First-principles data

optPBE-vdW gives the (110) surface of MgTi2Mo (space group P4/mmm) (9.1 Å film) a surface energy of 1.79 J/m2.
EAM (force field) gives the (110) surface of Ti4Al5 (space group I4/mmm) (12.2 Å film) a surface energy of 1.30 J/m2.
HSE06 hybrid DFT predicts that a (100) slab of tetragonal SrAgTeF (space group P4/nmm) (6.4 Å film) has a surface energy of 0.54 J/m2.
DFT (PBEsol) gives a (110) slab of tetragonal scandium bismuth telluride (Sc3BiTe2) (space group I4/mmm) (8.8 Å film) a surface energy of 0.45 J/m2.
BEEF-vdW predicts that a (001) slab of monoclinic zirconium iridium phosphide (Zr2IrP) (space group P2_1/m) (7.1 Å film) (remark: doubtful: it includes the strain energy of another functional's geometry) has a surface energy of 1.78 J/m2.
DFT (PBEsol) predicts that the (110) surface of WIr2Al (space group P4/mmm) (6.0 Å film) has a surface energy of 3.15 J/m2.
MACE-MPA-0 (machine-learned potential) gives a (0001) slab of rhombohedral Ti2Pd2Sn intermetallic (space group R-3m) (9.5 Å film) a surface energy of 1.40 J/m2.
SG4 predicts that a (100) slab of tetragonal Pt5Ag4 intermetallic (space group I4/mmm) (8.5 Å film) (remark: doubtful: it includes the strain energy of another functional's geometry) has a surface energy of 1.97 J/m2.
DFT (PBEsol) predicts that a (11-20) slab of hexagonal Ni3GeSi (space group P-6m2) (5.7 Å film) has a surface energy of 1.80 J/m2.
HISS gives the (110) surface of V8AlGe2 (space group C2/m) (7.9 Å film) (remark: doubtful: it includes the strain energy of another functional's geometry) a surface energy of 2.89 J/m2.
WC gives a (010) slab of C54 TiGe2 (space group Fddd) (10.7 Å film) (remark: doubtful: it includes the strain energy of another functional's geometry) a surface energy of 1.51 J/m2.
HSE06 hybrid DFT gives a (11-20) slab of Nb2CuC MAX phase (6.2 Å film) (remark: doubtful: it includes the strain energy of another functional's geometry) a surface energy of 2.36 J/m2.
r2SCAN+rVV10 predicts that a (001) slab of cubic cobalt selenide (Co5Se8) (space group F-43m) (9.7 Å film) has a surface energy of 0.62 J/m2.
DFT (PBEsol) predicts that the (100) surface of Na2LiPSe4 (space group I-4) (10.7 Å film) has a surface energy of 0.22 J/m2.
N12 gives a (101) slab of tetragonal Li2GeF6 (space group P4_2/mnm) (8.1 Å film) (remark: doubtful: it includes the strain energy of another functional's geometry) a surface energy of 0.22 J/m2.
r2SCAN+rVV10 gives a (10-10) slab of rhombohedral scandium sulfide (Sc2S3) (space group R-3c) (5.5 Å film) a surface energy of 1.06 J/m2.
r2SCAN meta-GGA gives the (100) surface of CsGdTe4 (space group P4/nbm) (13.5 Å film) a surface energy of 0.35 J/m2.
DFT-LDA gives a (001) slab of monoclinic yttrium scandium telluride (YSc2Te4) (space group C2/m) (6.4 Å film) (remark: doubtful: it includes the strain energy of another functional's geometry) a surface energy of 0.96 J/m2.
HSE12s gives a (0001) slab of trigonal CoNi3Cu2 intermetallic (space group P-3m1) (6.1 Å film) (remark: doubtful: it includes the strain energy of another functional's geometry) a surface energy of 1.17 J/m2.
DFT (PBEsol) gives a (11-20) slab of trigonal PbCd2STe2 (space group P3m1) (7.0 Å film) a surface energy of 0.23 J/m2.
DFT (PBEsol) gives a (010) slab of monoclinic Cu2SbTe3 (space group Cc) (7.3 Å film) a surface energy of 0.16 J/m2.
DFT-LDA gives a (100) slab of orthorhombic Ni2AgSn intermetallic (space group Ama2) (6.6 Å film) (remark: doubtful: it includes the strain energy of another functional's geometry) a surface energy of 1.32 J/m2.
HSE06 hybrid DFT gives a (001) slab of tetragonal LaRh4In6 intermetallic (space group I-42m) (14.9 Å film) (remark: doubtful: it includes the strain energy of another functional's geometry) a surface energy of 1.15 J/m2.
r2SCAN meta-GGA gives a (10-10) slab of hexagonal lanthanum platinum arsenide (La2PtAs2) (space group P6_3/mmc) (7.5 Å film) a surface energy of 1.29 J/m2.
DFT (PBEsol) gives a (010) slab of orthorhombic IrAl3 intermetallic (space group Pnma) (11.5 Å film) a surface energy of 1.64 J/m2.
DFT-LDA gives a (010) slab of monoclinic potassium chloride (KCl2) (space group C2/m) (8.6 Å film) (remark: doubtful: it includes the strain energy of another functional's geometry) a surface energy of 0.30 J/m2.
r2SCAN meta-GGA gives the (11-20) surface of KZnP (space group P-6m2) (10.1 Å film) a surface energy of 0.59 J/m2.
r2SCAN meta-GGA gives a (110) slab of tetragonal ZrTiPd2 intermetallic (space group P4/mmm) (6.5 Å film) a surface energy of 1.60 J/m2.
SevenNet-l3i5 (machine-learned potential) gives a (100) slab of orthorhombic lead tin telluride (Pb4SnTe5) (space group Immm) (4.5 Å film) a surface energy of 0.15 J/m2.
DFT (PBEsol) predicts that a (100) slab of tetragonal barium gold aluminum germanide (BaAuAl2Ge) (space group I4mm) (13.3 Å film) has a surface energy of 0.92 J/m2.
PET-MAD-S 1.6 (machine-learned potential) gives a (101) slab of tetragonal Au2ZnAt4 (space group I-42m) (5.7 Å film) a surface energy of -0.04 J/m2.
DFT-LDA gives a (100) slab of tetragonal CaPdCuGa2 intermetallic (space group I-4m2) (6.4 Å film) a surface energy of 1.22 J/m2.